At the r2SCAN level, La4Al3Sn (#25) shows a number of electrons in occupied 5s states per Sn atom of 1.3, an occupied Sn 5s band center relative to the Fermi level of -7.39 eV, a number of electrons in occupied 5p states per Sn atom of 2.9 and an occupied Sn 5p band center relative to the Fermi level of -2.04 eV. At the r2SCAN level, CaCrRuP2 (#119) (remark: metallic, and in good metals electrons carry most of the heat) shows a Pugh's ratio B/G of 1.26, a longitudinal sound velocity vL of 6.15 km/s, a S-wave velocity VS of 3.82 km/s, a mean sound velocity vm of 4.21 km/s, a Debye temperature of 498 K and a minimum lattice thermal conductivity κ_min of 1.2 W/(m·K). At the r²SCAN+U level, MnSnF6 (#225) shows a shortest Sn–F distance of 1.97 angstrom and a shortest Mn–F distance of 2.10 angstrom. At the r2SCAN level, Mn3Fe2Ge3 (#193) shows a density of states at the Fermi level of 0.44 per eV per atom. At the r²SCAN+rVV10 shifted to the HSE06 gap level, MnThTe3 (#63) shows a refractive index n (λ → ∞) of 3.43, an ε_inf of 11.8, a real refractive index (589 nm) of 4.42, a birefringence in the long-wavelength limit of 0.088, an optical birefringence at 589 nm of 0.051 and an E_onset (direct absorption, α = 1/μm) of 1.55 eV. At the r2SCAN level, Gd5Pt3 (#193) shows an unscreened plasma frequency of 2.22 eV, a Fermi-surface rms average of vF of 2.40 ×10⁵ m/s, a resistivity–mean free path product (ρλ) of 27.5 ×10⁻¹⁶ Ω m², a minimum plasma frequency of 2.00 eV, an ωp,max of 2.60 eV and a best-axis ρλ of 20.3 ×10⁻¹⁶ Ω m². According to r2SCAN, YSc2MgPt4 (#166) has a DOS at EF with SOC of 0.56 per eV per atom and a cohesion energy calculated with SO coupling of 5.45 eV atom⁻¹. According to r2SCAN, SrNiCuGe2 (#119) has a calculated electronic band gap of 0.00 eV.